First-principles data

Formula  Theory  Result
H3C–Si–O–Si–OH surface dimer  DFT (PBE)  strain plus steric repulsion energy 0.08 eV per dimer; electron removal energy 4.12 eV
H2N–Si–O–Si(NH)–Cl dimers at +0.5% strain  DFT (PBE)  strain plus steric repulsion energy 0.75 eV per dimer; electron removal energy 4.66 eV
HO–Si(NH)–S–Si(O)–OH dimer under +0.5% strain  DFT (PBE)  strain plus steric repulsion energy 1.43 eV per dimer; electron removal energy 5.08 eV
HO–Si–S–Si(O)(O)–NH2 surface dimer under +0.5% strain  DFT (PBE)  strain plus steric repulsion energy 0.59 eV per dimer; electron removal energy 3.56 eV
H2N–Si(O)(O)–Si–H dimers at −0.5% strain  DFT (PBE)  strain plus steric repulsion energy 0.64 eV per dimer; electron removal energy 3.92 eV
F–Si(O)(O)–S–Si–OH surface dimer (ε = −0.5%)  DFT (PBE)  strain plus steric repulsion energy 0.69 eV per dimer; electron removal energy 5.19 eV
+2% strained Br-Si-NH-Si-F dimer structure  DFT (PBE)  strain plus steric repulsion energy 0.13 eV per dimer; electron removal energy 5.08 eV
surface of H2N–Si–Si(CH2)–Br dimers strained by +1.5%  DFT (PBE)  strain plus steric repulsion energy 1.06 eV per dimer; electron removal energy 4.61 eV
CH2-bridged silicon dimer terminated by H3C (left) and OH (right) at a strain of +1.5%  DFT (PBE)  strain plus steric repulsion energy 0.62 eV per dimer
H-Si-NH-Si(O)(O)-Br surface dimer at −1% strain  DFT (PBE)  strain plus steric repulsion energy 0.74 eV per dimer; electron removal energy 4.69 eV
dimerized HO–Si(O)–Si–CCH surface strained by −0.5%  DFT (PBE)  strain plus steric repulsion energy 0.83 eV per dimer; electron removal energy 4.55 eV
HO–Si–Si–Cl dimers  DFT (PBE)  strain plus steric repulsion energy 0.06 eV per dimer; electron removal energy 5.03 eV
H3CO–Si–CH2–Si(O)–NH2 surface dimer under +0.2% strain  DFT (PBE)  strain plus steric repulsion energy 1.18 eV per dimer
F–Si(CH2)–O–Si–OCH3 surface dimer (ε = +2%)  DFT (PBE)  strain plus steric repulsion energy 0.72 eV per dimer; electron removal energy 4.45 eV
−1.6% strained Si surface made up of F-Si-Si-H dimers  DFT (PBE)  strain plus steric repulsion energy 0.14 eV per dimer; electron removal energy 5.39 eV
HO–Si–O–Si(O)–CH3 surface dimer under +1.5% strain  DFT (PBE)  strain plus steric repulsion energy 0.38 eV per dimer; electron removal energy 4.74 eV
+1.5% strained H–Si(O)–S–Si–Cl surface dimer  DFT (PBE)  strain plus steric repulsion energy 1.12 eV per dimer; electron removal energy 5.41 eV
surface of NC–Si–O–Si(O)–H dimers (strain ε = −1%)  DFT (PBE)  strain plus steric repulsion energy 1.07 eV per dimer; electron removal energy 6.70 eV
F–Si–O–Si(O)(O)–F dimers at +1% strain  DFT (PBE)  strain plus steric repulsion energy 0.18 eV per dimer; electron removal energy 6.17 eV
HS-Si(O)-Si-F dimer structure (ε = +2%)  DFT (PBE)  strain plus steric repulsion energy 0.89 eV per dimer; electron removal energy 5.23 eV
surface made up of H3C–Si–O–Si–F dimer units  DFT (PBE)  strain plus steric repulsion energy 0.08 eV per dimer; electron removal energy 4.88 eV
HO–Si–CH2–Si(O)–CH3 surface dimer under +1.5% strain  DFT (PBE)  strain plus steric repulsion energy 0.95 eV per dimer
HO–Si–Si(O)–CN dimers at +1% strain  DFT (PBE)  strain plus steric repulsion energy 1.09 eV per dimer; electron removal energy 6.54 eV
Si–O–Si dimer capped by H2N– on the left and –NH2 on the right under −2% applied strain  DFT (PBE)  strain plus steric repulsion energy 0.06 eV per dimer; electron removal energy 3.59 eV